Calculated properties

[DD-r²SCANH with spin-orbit coupling] Na₅As₂H (P4mm, no. 99): excess of the least direct gap over the band gap by DD-r2SCANH = 0.00 eV
[DD-r²SCANH with spin-orbit coupling] K₃BAs₂ (C2/c, no. 15): excess of the least direct gap over the band gap by DD-r2SCANH = 0.00 eV
[DD-r²SCANH] Ba2SmTaO6 (C2/m) (remark: 4f levels left out): excess of the least direct gap over the band gap by DD-r2SCANH = 0.07 eV
[DD-r²SCANH with spin-orbit coupling] Hg3As4O12 (P-31m): excess of the least direct gap over the band gap by DD-r2SCANH = 0.59 eV
[DD-r²SCANH with spin-orbit coupling] Pb₂RaCl₆ (Immm, no. 71): excess of the least direct gap over the band gap by DD-r2SCANH = 0.10 eV
[DD-r²SCANH with spin-orbit coupling] NaGeBr₃ (R3c, no. 161): excess of the least direct gap over the band gap by DD-r2SCANH = 0.00 eV
[DD-r²SCANH with spin-orbit coupling] LaKSiS₄ (P2₁, no. 4): excess of the least direct gap over the band gap by DD-r2SCANH = 0.07 eV
[DD-r²SCANH with spin-orbit coupling] BiCd2O2(AsO4) (Cmc21): excess of the least direct gap over the band gap by DD-r2SCANH = 0.00 eV
[DD-r²SCANH with spin-orbit coupling] Be4IBrF6 (Cm): excess of the least direct gap over the band gap by DD-r2SCANH = 0.00 eV
[DD-r²SCANH with spin-orbit coupling] MgCaGe₂O₆ (C2/c, no. 15): excess of the least direct gap over the band gap by DD-r2SCANH = 0.11 eV
[DD-r²SCANH with spin-orbit coupling] TaAu₃Te₄ (P-43m, no. 215): excess of the least direct gap over the band gap by DD-r2SCANH = 0.22 eV
[DD-r²SCANH with spin-orbit coupling] Cd₂HgBr₆ (P-31m, no. 162): excess of the least direct gap over the band gap by DD-r2SCANH = 0.22 eV
[DD-r²SCANH with spin-orbit coupling] RbMo2SbO8 (C2/c): excess of the least direct gap over the band gap by DD-r2SCANH = 0.00 eV
[DD-r²SCANH with spin-orbit coupling] BePbGeO₄ (R3, no. 146): excess of the least direct gap over the band gap by DD-r2SCANH = 0.02 eV
[DD-r²SCANH with spin-orbit coupling] HfK₂Se₃ (C2/m, no. 12): excess of the least direct gap over the band gap by DD-r2SCANH = 0.25 eV
[DD-r²SCANH with spin-orbit coupling] I-WCu₂Se₄: excess of the least direct gap over the band gap by DD-r2SCANH = 0.24 eV
[DD-r²SCANH with spin-orbit coupling] GaVO4 (I41md): excess of the least direct gap over the band gap by DD-r2SCANH = 0.00 eV
[DD-r²SCANH with spin-orbit coupling] LuLiS₂ (R-3m, no. 166): excess of the least direct gap over the band gap by DD-r2SCANH = 1.24 eV
[DD-r²SCANH with spin-orbit coupling] Rb2CO3 (P21/c): excess of the least direct gap over the band gap by DD-r2SCANH = 0.02 eV
[DD-r²SCANH with spin-orbit coupling] SbOCl (P2₁/c, no. 14): excess of the least direct gap over the band gap by DD-r2SCANH = 0.00 eV
[DD-r²SCANH with spin-orbit coupling] K₄Ge₂SiTe₆ (P1, no. 1): excess of the least direct gap over the band gap by DD-r2SCANH = 0.05 eV
[DD-r²SCANH with spin-orbit coupling] SrCa(TeO3)2 (P21/m): excess of the least direct gap over the band gap by DD-r2SCANH = 0.21 eV
[DD-r²SCANH with spin-orbit coupling] GaNaTe₂ (I-42d, no. 122): excess of the least direct gap over the band gap by DD-r2SCANH = 0.00 eV
[DD-r²SCANH with spin-orbit coupling] SrMg2N2 (P-3m1): excess of the least direct gap over the band gap by DD-r2SCANH = 0.00 eV
[DD-r²SCANH with spin-orbit coupling] Cd₂PCl (I-42d, no. 122): excess of the least direct gap over the band gap by DD-r2SCANH = 0.08 eV
[DD-r²SCANH with spin-orbit coupling] CdSnTeO6 (P312): excess of the least direct gap over the band gap by DD-r2SCANH = 0.51 eV
[DD-r²SCANH with spin-orbit coupling] WMgN₂ (P6₃/mmc, no. 194): excess of the least direct gap over the band gap by DD-r2SCANH = 0.58 eV
[DD-r²SCANH with spin-orbit coupling] NbAgO₃ (R3c, no. 161): excess of the least direct gap over the band gap by DD-r2SCANH = 0.11 eV
[DD-r²SCANH] ScLiO₂ (I4₁/amd, no. 141): excess of the least direct gap over the band gap by DD-r2SCANH = 0.02 eV
[DD-r²SCANH with spin-orbit coupling] YLiS₂ (P-3m1, no. 164): excess of the least direct gap over the band gap by DD-r2SCANH = 0.68 eV
[DD-r²SCANH with spin-orbit coupling] Tl2Cu2TiTe4 (C222): excess of the least direct gap over the band gap by DD-r2SCANH = 0.37 eV
[DD-r²SCANH with spin-orbit coupling] AlTl₂NaF₆ (Fm-3m, no. 225): excess of the least direct gap over the band gap by DD-r2SCANH = 0.00 eV